DFT results

At the r2SCAN meta-GGA level, SrHfF₆ (P2₁/c, No. 14) shows a compression modulus of 52 GPa.

At the r2SCAN meta-GGA level, MnIr3Al2 (P4/mmm) shows a compression modulus of 238 GPa.

At the r2SCAN meta-GGA level, CaPtSn (Pnma, No. 62) shows a compression modulus of 89 GPa.

At the r2SCAN meta-GGA level, BaZnGe (P6̄m2, No. 187) shows a compression modulus of 45 GPa.